Computed values

When a free-standing (011) film of 8 cation layers cut from polar orthorhombic (Pca21) ZrO2 (polar axis c, with 4 H2O taken up on each face and 1 × (H⁺ taken off on the positive face and H⁺ added on the negative face) per 38 Å² cell) is calculated with r²SCAN+rVV10 (remark: not checked against measurements; some molecules are loosely bound and turn easily; sensitive to the arrangement of H), the vacuum-level shift on going from the negatively to the positively polarised face is 0.93 eV.
When a free-standing (101) film of 4 cation layers cut from polar orthorhombic (Pca21) HfO2 (polar axis c, with 3 H2O taken up on each face and 1 × (H⁺ taken off on the positive face and H⁺ added on the negative face) per 36 Å² cell) is calculated with LDA on r²SCAN+rVV10 geometries (remark: not checked against measurements; sensitive to the arrangement of H), the vacuum-level shift on going from the negatively to the positively polarised face is 0.97 eV.
When a free-standing (101) film of 8 cation layers cut from polar orthorhombic (Pca21) Hf0.5Zr0.5O2 (polar axis c, Hf and Zr in alternate planes, with 1 × (O²⁻ added on the positive face and O²⁻ taken off on the negative face) per 37 Å² cell) is calculated with LDA on r²SCAN+rVV10 geometries (remark: not checked against measurements; it may have no barrier to the lower form; only metastable), the vacuum-level shift on going from the negatively to the positively polarised face is 2.21 eV.